First-principles data

formula  symmetry  system  theory  remark  result
elementary step SiH2OC(CF3)(CHC(CF3)(O))* → SiHOC(CF3)(CHC(CF3)(O))* + H* over the Rh(100) slab  -  -  harmonic transition-state theory on rev-vdW-DF2  this method missed its lab check on barriers; the saddle is mainly another motion than the bond's breaking; further bonds break past the saddle  log10 k_fwd (s⁻¹) at 200 °C 12.5; log10 k_fwd (s⁻¹) at 300 °C 12.5; log10 k_fwd (s⁻¹) at 400 °C 12.5; log10 of the backward rate constant in site⁻¹ s⁻¹ at 300 °C and unit coverages 3.5
surface-hydroxylated m-HfO2(-111) (2.3 OH_t and 2.3 OH_br per nm²)  -  surface O atom (bonded to 3 Hf, and to Ti of the adsorbate; 1.1 Å below the adsorbate-free surface's top heavy atom) beside the adsorbed product of the step O-H* + O-Ti(OiPr)3* → (O)2Ti(OiPr)2* + iPrOH (earlier: Ti(OiPr)4 binds at O-H and loses OiPr as iPrOH), θ = 0.76 nm⁻²  r2SCAN+rVV10  the product may have lower forms  distance from O to its nearest bonded Hf neighbour 2.06 Å; max. O-Hf bond distance 2.36 Å; distance from surface O to the bonded Ti atom of the adsorbate 2.29 Å
(10-10) surface of ruthenium carrying 1.1 F per nm² on the terrace  -  etch step *RuF3 + *F → RuF4(g) (the Ru is an adatom, and takes F from the terrace), 0.92 nm² surface cell  r2SCAN+rVV10  r2SCAN+rVV10's magnetism here may be an artefact; the initial surface has a lower form; the open-shell product is less sure  zero-point correction to the reaction energy to the separated products 0.00 eV
indium zinc oxide (amorphous, 2 In per 1 Zn)  -  O atom (neighbours Zn at 2.06 Å (which has 4 O), In at 2.17 Å (5 O), In at 2.18 Å (6 O), In at 2.18 Å (5 O); 3.25 Å from the defect) at an O vacancy (charge 0; the missing O was bonded to 3 In and 1 Zn; nearest metals In at 1.6 Å, Zn at 1.8 Å, In at 2.0 Å, In at 2.9 Å and In at 3.7 Å), spectrum broadened by 1 eV, photon energies calibrated using the experimental ZnO peak  LAK with a full core hole on r2SCAN geometries  not checked against measurements; a learned potential made the glass; includes a lasting rearrangement of the glass  O K-edge absorption intensity at the top of peak 1 of 2 (as a cross section) 0.76 Mb; O K-edge absorption cross section at the 2nd of 2 peaks 0.96 Mb
bare TiN(100)  -  Si atom (in SiH3; bonded to 3 H, and to N of the surface) of the adsorbed product of the step SiH3(NSi2H6) → SiH3* + NSi2H6*, coverage 0.86 per nm²  r2SCAN ΔSCF on r2SCAN+rVV10 geometries  its lab check passed, but had no case like this; the program warned about the relaxation's electronic state; the product may have lower forms  Si 2p3/2 core-level binding energy relative to EF (calibrated against one experimental peak) 101.79 eV
beta-gallium(III) oxide  C2/m, #12  Ga monovacancy adjacent to N at the O position, CN(Ga site) = 4 O at 1.84 Å on average, CN(O site) = 3 Ga at 1.87 Å on average, total moment 0 μ_B in the -2 charge state and 1 μ_B in the -3 charge state  HSE06  one charge is never the lowest (negative U); the pair isn't bound at some charges  charge-state transition level (-3/-2) referenced to the VBM 2.97 eV; charge-state transition level (-3/-2) under the CBM 1.24 eV
Si(100)-(2×1), with one Cl on each dimer atom  -  F atom (in F5Ta; bonded to Ta; F-Ta 1.87 Å; one of 3 alike) of reacted TaF5 (turned into ClF5Ta (with Cl from the slab, on Si)), coverage 0.85 per nm²  r2SCAN on r2SCAN+rVV10 geometries  other products may be lower  ground-state Bader charge of F -0.64 e; net Bader charge of the core-ionized fluorine atom, core-hole charge included 0.05 e; change in adsorbate Bader electron population from the ground state to the core-hole state (overestimates electron transfer) 0.19
alpha-quartz SiO2  P3221  As on Si's site next to C on O's site, net spin 2 μB at charge +3 and 1 μB at charge +2, in a metastable form at charge +2  HISS  it has rearranged away from the named sites; one charge is never the lowest (negative U); the same atoms are lower as another defect; the spin is unsure; the pair isn't bound at some charges; an unsure charge correction; such barriers missed their lab check, and real ones can be far lower  classical barrier for hole capture at charge state +2 (configuration-coordinate diagram) 0.00 eV; Marcus activation energy for hole capture by the defect in charge state +2 0.00 eV